| Compound | Symmetry | Theory | Result |
|---|---|---|---|
| B2GdRu2 | Fddd | r2SCAN meta-GGA | magnetisation 1.14 T; spin polarisation at Fermi level 10 % |
| KBe2MoF8 | R-3 | r2SCAN+U | magnetisation 0.22 T |
| BaCrRbS4 | P21/m | r2SCAN+rVV10 | magnetisation 0.061 T; spin polarisation at Fermi level 100 % |
| NiMnSnTe3 | Cmcm | r2SCAN+rVV10 | magnetisation 0.30 T; spin polarisation at Fermi level 35 % |
| Ba2I8PuRb | P2/m | r2SCAN+U | magnetisation 0.092 T |
| IrNi3 | R-3m | r2SCAN meta-GGA | magnetisation 0.71 T; spin polarisation at Fermi level -57 % |
| Li4Ce3ZrSe8 | R-3m | r2SCAN meta-GGA | magnetisation 0.12 T; spin polarisation at Fermi level 96 % |
| CeCr2K3O8 | Cm | r2SCAN+U | magnetisation 0.15 T |